First-principles data

HSE06 gives In on the Pb site (InPb) (site 4 of 4) in MgPb<sub>4</sub>S<sub>2</sub>Se<sub>3</sub> (Cm) (1 in 12) a substitution energy of 0.73 eV.
r²SCAN+SOC gives Pb substituting for Au in Au3Cu (Pm-3m) (1 in 24) (remark: doubtful: it includes the strain energy of another functional's geometry) a substitution energy of 0.94 eV.
r2SCAN gives As on the Ge site (AsGe) in GeSi<sub>11</sub> (C222) (1 in 4) a substitution energy of 0.41 eV.
HSE06 predicts that Pb on the Nb site (PbNb) in ordered Ta<sub>0.5</sub>Nb<sub>0.5</sub>W (F-43m) (1 in 8) (remark: doubtful) has a substitution energy of 2.26 eV.
HSE06 gives Zr substituting for Y (8-fold site) in Y5Ge3 (P63/mcm) (1 in 20) a substitution energy of 0.53 eV.
PBEsol gives Ca substituting for Sc in Sc2InAlN4 (Cmmm) (1 in 8) a substitution energy of 3.49 eV.
r2SCAN gives Sb on the As site (SbAs) (site 2 of 2) in Y<sub>8</sub>GeAs<sub>4</sub>S<sub>3</sub> (R-3m) (1 in 8) a substitution energy of 1.33 eV.
PBEsol predicts that vanadium on the Mo site in wolframite-type MgMoO<sub>4</sub> (1 in 4) has a substitution energy of 1.24 eV.
HSE06 gives bismuth at the aluminum position in B2 AlRh (1 in 16) a substitution energy of 5.12 eV.
r2SCAN predicts that In on the Au site (InAu) (site 2 of 3) in Ba<sub>2</sub>Au<sub>4</sub>Ga<sub>3</sub>Sn (C222) (1 in 12) has a substitution energy of 0.38 eV.
r²SCAN+D3(BJ) predicts that Bi on the Sn site (BiSn) (site 1 of 2) in ZrSnS<sub>4</sub> (P1) (1 in 4) has a substitution energy of 1.10 eV.
PBEsol gives W on the Sn site (WSn) in A15 Mo<sub>3</sub>Sn (Pm-3n) (1 in 8) a substitution energy of 0.67 eV.
optB88-vdW predicts that Ga on the Ge site (GaGe) (site 3 of 4) in ordered Ge<sub>0.7</sub>Si<sub>0.3</sub> (I-4m2) (1 in 21) (remark: doubtful: it includes the strain energy of another functional's geometry) has a substitution energy of 0.22 eV.
MACE-MPA-0 (machine-learned potential) gives Hg substituting for Sb in CrSbSe3 (Pnma) (1 in 8) a substitution energy of 0.69 eV.
PBEsol+D3(BJ) gives As on the Se site (AsSe) (next to 2 Cd and 4 Mg) in Mg<sub>2</sub>Cd<sub>4</sub>S<sub>3</sub>Se<sub>3</sub> (P2/m) (1 in 6) (remark: doubtful: it includes the strain energy of another functional's geometry) a substitution energy of 2.23 eV.
PBEsol gives Sn on the Ga site (SnGa) (next to 3 As and 1 P) in Ga<sub>3</sub>Al<sub>3</sub>P<sub>2</sub>As<sub>4</sub> (Pmm2) (1 in 6) a substitution energy of 1.43 eV.